DFT results

Cu4Te (P-3, No. 147) by r2SCAN → mass per unit volume 7.46 g/cm^3, atomisation energy per atom 3.55 eV per atom, density of states at the Fermi level 0.234 per eV per atom
CsSc8ThGe2N6 (Pmmn) by r2SCAN → mass per unit volume 5.13 g/cm^3, energy above the convex hull of competing phases 123 meV/atom, atomisation energy per atom 5.76 eV per atom, density of states at the Fermi level 0.30 per eV per atom